Within r2SCAN, BaAl4 [I4/mmm] (-0.75% uniaxial strain along [001]) is found to have a lattice constant a of 4.569 Å, a lattice constant c of 11.25 Å, a density of 3.469 g/cm³, a mean distance to the nearest neighbour of 2.861 Å, a shortest distance from Ba to its first shell of neighbours of 3.499 Å and a longest distance from Ba to its first shell of neighbours of 3.623 Å. As measured, unstrained BaAl4 (I4/mmm) has a density of 3.54 g/cm³ (X-ray density). As measured, unstrained BaAl4 (body-centred tetragonal, I4/mmm) has a = 4.54, c = 11.16 Å.

Ti2MoN3 [Immm] (at 4 GPa) was studied in PBE, where its volume equals 9.6 Å³ per atom.